Calculated properties

According to r²SCAN, FrNbF6 (space group R-3) (remark: doubtful) has a mean electron effective mass of 7.16 electron masses.
At the HSE level, the HfCu2Al (10-10) surface (space group P63/mmc) (3.6 Å thick) (remark: doubtful: it includes the strain energy of another functional's geometry) shows a surface energy of 2.20 J/m².